Simulation summary

r2SCAN meta-GGA predicts that V2CoRh in P4/mmm has an absorption cross section per unit volume of a small sphere in water from 400 to 700 nm of 8.3 μm²/μm³ and an absorption cross section per unit volume of a small sphere in water from 700 to 1350 nm of 3.7 μm²/μm³.